Formula & Space group & System & Method & Remark & Result \\
\hline
CoCl$_{2}$ on the mixed aluminum/cobalt-terminated CoAl (110) surface & - & - & detailed balance with unit sticking on RPBE//rev-vdW-DF2 & the same calculation in rev-vdW-DF2 missed its lab check on binding energies & log10(k$_{d}$/s⁻¹) for desorption at 200 °C -0.7; log10(k$_{d}$/s⁻¹) for desorption at 300 °C 2.4; log10(k$_{d}$/s⁻¹) for desorption at 400 °C 4.5 \\
CH$_{3}$Cl adsorbed on Ni-terminated δ-Ni$_{2}$Si(100) (axes b < a < c) & - & - & rev-vdW-DF2 & this method missed its lab check & E$_{ads}$ (negative if bound) -0.78 eV; ΔE$_{f}$ (vs. CH$_{4}$(g), HCl(g), H$_{2}$(g)) 0.07 eV \\
amorphous In-Ga-Zn oxide (In:Ga:Zn = 2:1:1) & - & O atom (bonded to 2 In and 1 Ga; 3.00 Å from the defect) at an O vacancy (charge 0; the missing O was bonded to 3 In and 1 Ga; nearest metals In at 1.8 Å, Ga at 1.9 Å, In at 2.6 Å, In at 3.4 Å and In at 3.6 Å) & HSE06 on r²SCAN geometries & such values missed their lab check; a learned potential made the glass & ¹⁷O quadrupolar coupling constant C_Q 4.63 MHz \\
gas-phase reaction Si(CH3)3(N(CH3)2) + cyclo[OSiH2OSiH2OSiH2OSiH2] → Si(CH3)3(OSiH2OSiH2OSiH2OSiH2N(CH3)2) & - & second reactant: a molecular model of a siloxane ring of four Si; surface modeled: silica & r²SCAN-D4//ωB97X-D3(BJ) & not checked against measurements & singlet TS enthalpy relative to isolated reactants (T = 298 K) 95.9 kJ/mol \\
C-for-Si substitution in the near-interface region of the SiO$_{2}$/4H-SiC(1$\bar{1}$00) stack & - & 1.1 Å into the 4H-SiC from interface 1, at a site bonded to 3 C + 1 O & DFT-r2SCAN & one site in one model; one charge is only metastable; includes a wider rearrangement of the stack; its rebonding leaves an atom further out short of a bond; the same calculation in HSE06 missed its lab check & +2/+1 CTL referenced to the 4H-SiC VBM -0.39 eV; +2/0 CTL referenced to the 4H-SiC VBM -0.39 eV \\
4H-silicon carbide & - & Sn dopant on a Si site, Wyckoff site 2b, coordination number 4 with C ligands, mean distance 1.89 Å, optimal growth conditions for this dopant, elemental-referenced chemical potentials 0 eV (Sn) and -0.59 eV (Si) & r²SCAN with HSE06 band edges & not checked against measurements & ΔE$_{f}$(q = 0) with the Fermi energy at the VBM 2.44 eV; midgap formation energy 2.44 eV \\
interstitial molecular O$_{2}$ in amorphous In-Ga-Zn-O with In:Ga:Zn of 1:4:1 & - & next to a void, where at charge 0 it settles as molecular O$_{2}$ in the triplet state, both O atoms lacking bonds to metal cations & DFT-r2SCAN & a learned potential made the glass; not checked against measurements, and a related check on crystals missed; one site in one model & effective Hubbard correlation energy U of the defect 0.41 eV \\
uncovered Ru(0001) surface & - & reaction TiCl3* → TiCl2* + Cl* (further dissociation; following TiCl4 → TiCl3* + Cl*; the grafted Ti is bonded to three Ru of the surface), surface supercell of 1.01 nm² & rev-vdW-DF2//r²SCAN+rVV10 & not checked against measurements & E$_{rxn}$ -0.42 eV; reaction energy to the product, at the best site found -0.52 eV \\
thermal ALD of CuAl2 on Al-terminated θ-CuAl2(001) from [Cu(iPr-amd)]2, then Al(CH3)2Cl, then H2 & - & doses: 10 Pa for 2 s then 100 Pa for 10 s then 100 Pa for 10 s, with 5 s purges, iPr-amd: N,N'-diisopropylacetamidinate & a mean-field microkinetic model on optB88-vdW//rev-vdW-DF2 (worse than guessing on published processes) & this model missed its lab check; the precursor already loosens a ligand as it lands; the model has no sink for the precursor's carbon, so any that stays limits growth; saturation is unsure, as dense layers rebuild the surface; no growth of CuAl2, with solid AlN favoured; that may be false, as this functional puts deposition too far uphill & net Al GPC at 400 °C 0.00 atoms/nm²; net Cu GPC at 400 °C 0.00 atoms/nm² \\
TiCl$_{4}$ on Ge(110) terminated by one H atom per surface Ge atom & - & intact molecule, surface coverage 0.74 nm^-2 & r²SCAN+rVV10 & - & distortion energy of the surface on adsorption 0.00 eV; ΔE$_{def}$ of the adsorbate 0.01 eV; ΔE$_{int}$ of the deformed adsorbate and slab -0.36 eV; nonlocal vdW term of the adsorption energy -0.25 eV; ΔZPE of adsorption 0.01 eV; ω$_{max}$ of the adsorbate (harmonic) 498 cm-1 \\
Hf$_{0.5}$Zr$_{0.5}$O$_{2}$ in the orthorhombic Pbcn structure & - & epitaxially strained to the (001) plane of the polar phase at -2% biaxial strain, in its own lowest-energy orientation, single Hf$_{16}$Zr$_{16}$O$_{64}$ SQS & HSE06 on r²SCAN+rVV10 geometries & not checked against measurements & calculated band gap 6.33 eV \\
amorphous InGaO_x (In/Ga = 3/1) & - & In atom (bonded to 5 O at 2.13 to 2.24 Å), undefected host, quenched structure no. 4 & LAK on r²SCAN geometries & such values missed their lab check, which had only other elements; a learned potential made the glass & ¹¹⁵In nuclear quadrupole coupling constant (C_Q) 209 MHz \\
bare Pt(111) slab & - & reaction HfCp2Me2 → C12H15Hf* + H* (by C-H scission; HfCp2Me2 = bis(cyclopentadienyl)dimethylhafnium), at a gas pressure of 10 Pa, in a 1.07 nm² simulation cell & transition-state theory on optB88-vdW//r²SCAN+rVV10 & r2SCAN+rVV10 missed its lab check on sticking probabilities; a lower, reacted state exists; its electronic state is in doubt; with estimated vibrations & log10 of the net rate per site in s⁻¹ at 150 °C, for this reaction in the absence of competing ones 4.1; log10 of the net rate per site in s⁻¹ at 250 °C, for this reaction in the absence of competing ones 4.1; log10 of the net rate per site in s⁻¹ at 350 °C, for this reaction in the absence of competing ones 4.1; log10 of the net rate per site in s⁻¹ at 450 °C, for this reaction in the absence of competing ones 4.0 \\
gas-phase dissociative ionization e⁻ + NMe2Pr → (CH3)2NCH2CH2⁺ (rearranged) + CH3 + 2 e⁻ & - & parent molecule: N,N-dimethylpropylamine & CCSD(T)//ωB97X-D3(BJ) & - & thermodynamic threshold (T = 0 K) 8.45 eV \\
SiHMe3 adsorbed on bare Cu(111) & - & coverage 1.14 per nm², intact & vdW-DF2 & - & minimum H-Cu distance between adsorbate H and surface Cu 1.88 angstrom \\
the reaction CHC* → C2* + H* on Si-terminated Mo3Si(110) & - & - & harmonic transition-state theory on rev-vdW-DF2 & this method missed its lab check on barriers & log10 k$_{fwd}$ (s⁻¹) at 200 °C 4.4; log10 k$_{fwd}$ (s⁻¹) at 300 °C 6.0; log10 k$_{fwd}$ (s⁻¹) at 400 °C 7.1; log₁₀(k_−1/s⁻¹), reverse step, per site with θ = 1 for each reacting adsorbate, T = 300 °C 9.5 \\
gas-phase reaction Al(C2H5)2(CH3O) → Al(C2H5)2 + CH3O & - & - & a collision-limit estimate on CCSD(T)//PBE0-D3(BJ) with Lindemann falloff & not checked against measurements & upper-limit log10 k (k in s⁻¹) at 300 °C with 100 Pa of N$_{2}$ as bath gas -25.9 \\
Mo(110) surface with a 1/2 ML (2×1) oxygen overlayer in threefold sites & - & C atom (bonded to H and 2 C, and to Mo of the surface) of intact adsorbed (benzene)(1,3-cyclohexadiene)ruthenium, areal coverage of 0.89 per square nanometer & r²SCAN ΔSCF on r²SCAN+rVV10 geometries & its lab check passed, but had no case like this; partly dissociated, with a bond stretched by over 18%; at best metastable, as a reacted form is lower & binding energy E$_{b}$ of the carbon 1s level with respect to the Fermi energy after calibration to one experimental line 283.92 eV \\
an isolated pair of neutral Se and W atoms & - & lowest electronic state found, classical scattering by the repulsive part of the potential, by centre-of-mass energy & scalar-relativistic r²SCAN & not checked against measurements & momentum-transport cross section for collisions at 100 eV 4.79 Å²; momentum-transport cross section for collisions at 300 eV 3.07 Å²; momentum-transport cross section for collisions at 1000 eV 1.73 Å²; momentum-transport cross section for collisions at 3000 eV 0.967 Å² \\
ZrO$_{2}$ in the antipolar Pbca structure, dual-substituted on the cation sublattice with 12.5% Sc and 12.5% Ta & - & zero external stress, random alloy modelled by one Zr$_{24}$Sc$_{4}$Ta$_{4}$O$_{64}$ SQS & DFT-r2SCAN & not checked against measurements & total energy relative to the ferroelectric orthorhombic phase (Pca21) -10.1 meV per formula unit \\
gaseous Ge(allyl)2 & - & name: bis(allyl)germanium & binary-encounter-Bethe (BEB) theory on Hartree-Fock orbitals with an ωB97M-V threshold & not checked against measurements & 50 eV total electron ionisation (EI) cross-section 18.0 Å²; 70 eV total electron ionisation (EI) cross-section 18.7 Å²; 100 eV total electron ionisation (EI) cross-section 17.8 Å²; 200 eV total electron ionisation (EI) cross-section 13.7 Å²; 500 eV total electron ionisation (EI) cross-section 7.89 Å²; 1000 eV total electron ionisation (EI) cross-section 4.74 Å² \\
amorphous SiO2 with 4.1 OH per nm² & - & band of the N-C stretch of CH3 bonded to N (mixed with the C-C stretch of CH3 bonded to C; 2 modes per cell) at the reacting site after the step O-H* + O-Hf(NEtMe)3* → (O)2Hf(NEtMe)2* + HNEtMe (earlier: Hf(NEtMe)4 binds at O-H and loses NEtMe as HNEtMe), 1.5 nm² cell & DFT-PBEsol & not checked against measurements; one small patch, and a learned potential made the glass; the product may have lower forms & integrated IR absorption intensity per cell, polarised along the surface normal 150 km/mol \\
SiH$_{4}$ + SiH$_{2}$ → Si$_{2}$H$_{6}$ (insertion, gas phase) & - & - & transition-state theory with Eckart tunneling on PBE0-D3(BJ)//ωB97X-D3(BJ) & the same calculation in ωB97M-V missed its lab check on rates; part of the path wasn't followed, so the barrier may be higher; overstated, as the saddle lies below the reactants; may be far slower at low pressure & base-10 logarithm of the limiting high-pressure rate constant k$_{∞}$ in cm³ molecule⁻¹ s⁻¹ at 100 °C -9.3; base-10 logarithm of the limiting high-pressure rate constant k$_{∞}$ in cm³ molecule⁻¹ s⁻¹ at 200 °C -9.2; base-10 logarithm of the limiting high-pressure rate constant k$_{∞}$ in cm³ molecule⁻¹ s⁻¹ at 300 °C -9.2; base-10 logarithm of the limiting high-pressure rate constant k$_{∞}$ in cm³ molecule⁻¹ s⁻¹ at 400 °C -9.2 \\
β-silicon nitride & - & Sb dopant on a Si site, total magnetic moment 0 μB for q = -1 and 1 μB for q = -2 & HISS & it has rearranged away from the named sites; such barriers missed their lab check, and real ones can be far lower & classical barrier for electron capture at charge state -1 (configuration-coordinate diagram) 0.01 eV; ΔE$_{b}$ for e⁻ capture (Marcus), initial charge state -1 0.01 eV \\
ruthenium aluminide (RuAl) & Pm$\bar{3}$m & freestanding 2.95-nm-thick (110)-oriented thin film, d = 14 ML, current parallel to [1$\bar{1}$0], T = 300 K & PBEsol + non-self-consistent spin-orbit coupling on rescaled r²SCAN geometries & not checked against measurements; functionals differ widely on its moments & Sharvin conductance per unit width with E$_{F}$ shifted by -0.2 eV 36.4 G₀/nm; Sharvin conductance per unit width with E$_{F}$ shifted by -0.1 eV 34.5 G₀/nm; Sharvin conductance per unit width with E$_{F}$ shifted by +0.1 eV 30.6 G₀/nm; Sharvin conductance per unit width with E$_{F}$ shifted by +0.2 eV 27.8 G₀/nm \\
fluorosilicate glass (SiOF) with 7% F (modelled as Si36F8O68) & - & reaction Si-O + H2 → Si-H + H-O of one molecule with one Si-O bond, at one 1.62 Å bond picked as typical, with the attacked Si bonded to 4 O, and the leaving O to 2 Si at an angle of 128° to the bond, in the product & r²SCAN+rVV10 & the glass is a bond-switching model & Bader charge on Si at the site of attack 3.12 e; partial charge (Bader) on the leaving O -1.48 e; q$_{Bader}$(attacking H of the molecule) -0.65 e; Bader charge on the transferred H atom 0.68 e \\
gas-phase dissociative electron attachment e⁻ + dmbd → CH3C(CH2)CCH2⁻ + CH3 & - & parent molecule: 2,3-dimethyl-1,3-butadiene & PBE0-D3(BJ)//ωB97X-D3(BJ) & not checked against measurements & thermodynamic threshold (T = 0 K) 3.10 eV \\
otherwise clean InP(001)-2×4 with mixed dimers & - & reaction CH3* + H* → CH4(g) (recombinative desorption) at the two atoms of one dimer (In-CH3 and P-H), 2.77 nm² cell & rev-vdW-DF2//r²SCAN+rVV10 & r2SCAN+rVV10 missed its lab check on barriers & E$_{a}$ 1.51 eV; reverse barrier height with respect to the products in their adsorbed state 1.80 eV \\
Ta$_{3}$B$_{4}$ & Immm & - & RPBE//rev-vdW-DF2 & not checked against measurements & E$_{f}$ -0.76 eV/atom \\
amorphous InGaZnO4 of low density (4.75 g/cm³) & - & O atom (neighbours Ga at 1.82 Å (which has 4 O), Zn at 1.92 Å (4 O), In at 2.05 Å (5 O)), defect-free, quenched sample 3, 1 eV broadening, energy scale calibrated to ZnO's measured peak & LAK with a full core hole on r²SCAN geometries & such values missed their lab check; a learned potential made the glass & oxygen K-edge XAS onset (0.25 Mb cross-section threshold) 531.90 eV; intensity-weighted mean energy of the O K-edge absorption (528–548 eV) 538.79 eV; position of the 1st of 2 absorption peaks at the O K edge 534.8 eV; hν at the 2nd of 2 O K-edge absorption maxima 545.3 eV \\
amorphous InZnO_x (In/Zn = 1/1) & - & O atom (of a hydroxyl; neighbours In at 2.27 Å (which has 6 O), In at 2.31 Å (5 O), In at 2.41 Å (5 O); H at 0.979 Å; 0.98 Å from the defect) at interstitial H (charge -1; as a hydroxyl; nearest metals In at 2.6 Å, In at 2.7 Å, In at 2.7 Å, Zn at 2.9 Å and Zn at 3.1 Å) & r²SCAN ΔSCF & a learned potential made the glass; metals trap two of the electrons, and in HSE06 such forms are almost never as stable as charge +1; includes a lasting rearrangement of the glass; without the cell's charged background, about 0.2 eV higher per unit of positive charge & ΔE$_{B}$(O 1s) with respect to the pristine-film O average 1.62 eV \\
A-lanthanum oxide & - & H interstitial adjacent to the H interstitial, charge +2, at a 4-fold site of O, C1 but nearly Cs symmetry, local vibrational mode: the highest of 6, shared by the defect's H and H & HSE06 at r²SCAN's lattice & - & harmonic vibrational frequency 3281 cm-1 \\